FeUCl6 (space group C2/m) by r²SCAN+U+rVV10 -> effective mass mn* for electrons 16° away from [10−1] 13 m_0, electron effective mass along b 16 m_0, effective mass mn* for electrons 16° away from [101] 21 m_0
TlRa2LaCu2O7 (space group Pmm2) by DFT-r2SCAN -> electron mass parallel to the a-axis 0.59 m_0, electron effective mass me* along the c direction 0.64 m_0
AgAlSeS (space group Cc) by DFT-r2SCAN -> me* (16° from a*) 0.20 m_0, electron effective mass along b 0.22 m_0, electron m* at 16° relative to the c axis 0.22 m_0
KAgZn2Cl6 (space group C2/c) by r²SCAN+rVV10 -> electron mass 20° off the ab-plane normal 0.38 m_0, effective electron mass at 20° to the a direction 0.43 m_0, electron effective mass along b 0.50 m_0
SnPO4 (space group P21/c) by DFT-r2SCAN -> effective mass of electrons normal to the (100) plane 0.94 m_0, electron effective mass me* along the c direction 1.5 m_0, electron effective mass along b 6.7 m_0
NaCaRuCl6 (space group P-31c) by r²SCAN+rVV10 -> in-plane electron effective mass m*ab 39 m_0, electron effective mass me* along the c direction 21 m_0
SrTeCl6 (space group R-3) by r²SCAN+rVV10 -> in-plane electron effective mass m*ab 1.5 m_0, electron effective mass me* along the c direction 1.2 m_0
KCo2CrCl8 (space group R-3) by r²SCAN+U+rVV10 -> in-plane electron effective mass m*ab 18 m_0
Tl2MnGeTe4 (space group I-42m) by r²SCAN+rVV10 -> in-plane electron effective mass m*ab 0.36 m_0, electron effective mass me* along the c direction 0.37 m_0
Ba3CdGe2O8 (space group P-3m1) by DFT-r2SCAN -> in-plane electron effective mass m*ab 0.37 m_0, electron effective mass me* along the c direction 0.44 m_0
CsZr2(AsO4)3 (space group R-3c) by DFT-r2SCAN -> in-plane electron effective mass m*ab 7.0 m_0, electron effective mass me* along the c direction 4.3 m_0
Rb2Ga2P2S9 (space group Pmn21) by r²SCAN+rVV10 -> electron mass parallel to the a-axis 0.55 m_0, electron effective mass me* along the c direction 5.8 m_0
Rb2ZnTiS4 (space group Fddd) by r²SCAN+rVV10 -> electron mass parallel to the a-axis 1.3 m_0, electron effective mass me* along the c direction 3.3 m_0, electron effective mass along b 5.6 m_0
Sr6N3HI2 (space group P-3m1) by r²SCAN+rVV10 -> in-plane electron effective mass m*ab 0.66 m_0, electron effective mass me* along the c direction 1.1 m_0
CaUAs2 (space group R-3m) by r²SCAN+rVV10 -> in-plane electron effective mass m*ab 1.4 m_0, electron effective mass me* along the c direction 4.7 m_0
CsK2Ag3P2 (space group R-3m) by r²SCAN+rVV10 -> in-plane electron effective mass m*ab 0.25 m_0, electron effective mass me* along the c direction 0.50 m_0